Simulation summary

formula; system; functional; remark; result
amorphous InGaZnO4; O atom (bonded to 2 Ga and 2 Zn at 1.84 to 2.29 Å), defect-free, quenched sample 6; DFT (r2SCAN); "such values missed their lab check; a learned potential made the glass"; "quadrupole coupling C_Q of ¹⁷O -2.81 MHz; field-gradient asymmetry η 0.71"
indium gallium oxide (amorphous, 2 In per 1 Ga); "O atom (bonded to 3 In and 1 Ga; 3.88 Å from the defect) at an O vacancy (charge +2; the missing O was bonded to 3 In and 1 Ga; nearest metals Ga at 2.1 Å, In at 2.4 Å, In at 2.6 Å, Ga at 3.2 Å and In at 3.3 Å)"; LAK on r2SCAN geometries; "such values missed their lab check; a learned potential made the glass"; quadrupole coupling C_Q of ¹⁷O -1.15 MHz
indium zinc oxide (amorphous, 2 In per 1 Zn); O atom (bonded to 2 In and 1 Zn at 1.91 to 2.15 Å), defect-free, quenched sample 2; HSE06 on r2SCAN geometries; "such values missed their lab check; a learned potential made the glass"; quadrupole coupling C_Q of ¹⁷O 4.86 MHz
In-Ga-Zn oxide (amorphous, 2:2:1 metal atomic ratio); O atom (bonded to 1 In and 2 Ga at 1.85 to 2.27 Å), defect-free, quenched sample 5; LAK on r2SCAN geometries; "such values missed their lab check; a learned potential made the glass"; quadrupole coupling C_Q of ¹⁷O 5.07 MHz
indium gallium oxide (amorphous, 3 In per 1 Ga); "O atom (bonded to 4 In; 3.58 Å from the defect) at interstitial H (charge +1; as a hydroxyl; nearest metals In at 2.4 Å, Ga at 2.6 Å, In at 2.7 Å, In at 2.9 Å and Ga at 3.2 Å)"; HSE06 on r2SCAN geometries; "such values missed their lab check; a learned potential made the glass"; quadrupole coupling C_Q of ¹⁷O 4.29 MHz
In-Ga-Zn oxide (amorphous, 4:2:3 metal atomic ratio); O atom (bonded to 1 In, 2 Ga and 1 Zn at 1.93 to 2.22 Å), defect-free, quenched sample 1; HSE06 on r2SCAN geometries; "such values missed their lab check; a learned potential made the glass"; quadrupole coupling C_Q of ¹⁷O -2.33 MHz
amorphous Ga2O3 (a-Ga2O3); "O atom (bonded to 4 Ga; 3.86 Å from the defect) at interstitial H (charge +1; as a hydroxyl; nearest metals Ga at 2.3 Å, Ga at 2.3 Å, Ga at 2.8 Å, Ga at 2.8 Å and Ga at 3.2 Å)"; HSE06 on r2SCAN geometries; "such values missed their lab check; a learned potential made the glass"; quadrupole coupling C_Q of ¹⁷O -3.21 MHz
amorphous In-Ga-Zn oxide (In:Ga:Zn = 2:1:2); "O atom (bonded to 3 In and 1 Zn; to 3 In without the defect; 2.77 Å from the defect) at interstitial H (charge -1; as H on metal; nearest metals Zn at 1.8 Å, In at 1.9 Å, Zn at 2.4 Å, In at 3.3 Å and Zn at 3.4 Å)"; HSE06 on r2SCAN geometries; "such values missed their lab check; a learned potential made the glass; usually not the lowest form at this charge"; quadrupole coupling C_Q of ¹⁷O -1.77 MHz
gallium zinc oxide (amorphous, 1 Ga per 1 Zn); "O atom (bonded to 2 Ga and 1 Zn; 3.18 Å from the defect) at an O vacancy (charge +2; the missing O was bonded to 1 Ga and 3 Zn; nearest metals Zn at 2.0 Å, Zn at 2.3 Å, Zn at 2.5 Å, Ga at 3.2 Å and Ga at 3.2 Å)"; DFT (r2SCAN); "such values missed their lab check; a learned potential made the glass; includes a lasting rearrangement of the glass"; "quadrupole coupling C_Q of ¹⁷O 5.55 MHz; field-gradient asymmetry η 0.18"
indium zinc oxide (amorphous, 1 In per 3 Zn); O atom (bonded to 2 In and 2 Zn at 2.07 to 2.24 Å), defect-free, quenched sample 2; DFT (r2SCAN); "such values missed their lab check; a learned potential made the glass"; "quadrupole coupling C_Q of ¹⁷O -1.90 MHz; field-gradient asymmetry η 0.86"
amorphous In2O3; "O atom (of a hydroxyl; neighbours In at 2.27 Å (which has 6 O), In at 2.33 Å (6 O); H at 0.978 Å; 0.98 Å from the defect) at interstitial H (charge +1; as a hydroxyl; nearest metals In at 2.6 Å, In at 2.8 Å, In at 2.9 Å, In at 3.2 Å and In at 3.3 Å)"; DFT (r2SCAN); "such values missed their lab check; a learned potential made the glass"; "quadrupole coupling C_Q of ¹⁷O -5.80 MHz; field-gradient asymmetry η 0.48"
In-Ga-Zn oxide (amorphous, 4:1:1 metal atomic ratio); O atom (bonded to 3 In at 2.06 to 2.17 Å), defect-free, quenched sample 2; DFT (r2SCAN); "such values missed their lab check; a learned potential made the glass"; "quadrupole coupling C_Q of ¹⁷O 4.82 MHz; field-gradient asymmetry η 0.35"
amorphous In-Ga-Zn oxide (In:Ga:Zn = 1:4:1); "O atom (bonded to 2 Ga and 1 Zn; 2.73 Å from the defect) at interstitial H (charge -1; as H on metal; nearest metals Ga at 1.5 Å, Zn at 1.7 Å, Ga at 2.9 Å, Ga at 3.3 Å and Ga at 3.4 Å)"; HSE06 on r2SCAN geometries; "such values missed their lab check; a learned potential made the glass; usually not the lowest form at this charge"; quadrupole coupling C_Q of ¹⁷O 5.12 MHz
gallium zinc oxide (amorphous, 2 Ga per 1 Zn); "O atom (bonded to 2 Ga and 2 Zn; to 2 Ga and 1 Zn without the defect; 3.42 Å from the defect) at an O vacancy holding one H (charge +1; as H on metal; the missing O was bonded to 3 Ga; nearest metals Ga at 1.9 Å, Ga at 2.4 Å, Ga at 2.6 Å, Ga at 3.0 Å and Zn at 3.3 Å)"; DFT (r2SCAN); "such values missed their lab check; a learned potential made the glass; includes a lasting rearrangement of the glass"; "quadrupole coupling C_Q of ¹⁷O 4.30 MHz; field-gradient asymmetry η 0.49"
In-Ga-Zn oxide (amorphous, 10:1:1 metal atomic ratio); "O atom (bonded to 2 In and 1 Ga; 3.10 Å from the defect) at an O vacancy holding one H (charge +1; as H on metal; the missing O was bonded to 3 In; nearest metals In at 1.8 Å, In at 2.2 Å, In at 2.3 Å, In at 3.2 Å and In at 3.6 Å)"; HSE06 on r2SCAN geometries; "such values missed their lab check; a learned potential made the glass"; quadrupole coupling C_Q of ¹⁷O 4.91 MHz
In-Ga-Zn oxide (amorphous, 1:1:2 metal atomic ratio); "O atom (bonded to 2 In and 2 Zn; 2.74 Å from the defect) at an O vacancy (charge +2; the missing O was bonded to 3 In and 1 Zn; nearest metals In at 2.1 Å, In at 2.2 Å, Zn at 2.4 Å, In at 2.8 Å and Zn at 3.5 Å)"; HSE06 on r2SCAN geometries; "such values missed their lab check; a learned potential made the glass; includes a lasting rearrangement of the glass"; quadrupole coupling C_Q of ¹⁷O -1.64 MHz